Calculated properties

amorphous Zn55Sn21Ga13Al11 oxide
functional: r²SCAN+rVV10
remark: a learned potential made the glass
electronic contribution to the dielectric constant: 3.95
ε(0): 13.5

Ti19.1Nb12.2O68.7 glass
functional: r²SCAN+rVV10
remark: a learned potential made the glass
electronic contribution to the dielectric constant: 5.20
ε(0): 27.3

Hf18.2Ta11.1Ba3.3O67.4 glass
functional: r²SCAN+rVV10
remark: a learned potential made the glass
electronic contribution to the dielectric constant: 4.25
ε(0): 19.4

Al19Nb15O66 glass
functional: r²SCAN+rVV10
remark: a learned potential made the glass
electronic contribution to the dielectric constant: 3.68
ε(0): 13.3